Computed values

Within Hartree-Fock, HgZn6S7 (R3m) is found to have a calculated band-gap energy of 8.48 eV.

Nd2AlNO3 (I4mm) was studied in HSE, where its calculated band-gap energy equals 2.11 eV.

NaS (Cmce) was studied in HSE (remark: doubtful: it relaxed to a cell whose proportions differ from the given one's by over 8%), where its calculated band-gap energy equals 2.89 eV.

Within WC, Fe₅Ir (Cmmm) is found to have a calculated band-gap energy of 0.00 eV.

Mn₃N (P6₃22) was studied in HSE, where its calculated band-gap energy equals 0.00 eV.

Within EV93, Zn5S2SeTe2 (C2/m) is found to have a calculated band-gap energy of 0.00 eV.

Within PBEsol+DMFT, CrI₆LiRb₂ (P3̄m1) (-1.5% (0001) biaxial strain) is found to have a calculated band-gap energy of 1.48 eV.

Within HSE, CdHg₂S₅Zn₂ (C222₁) (in the MgHg₂Zn₂S₅ lattice) is found to have a calculated band-gap energy of 1.56 eV.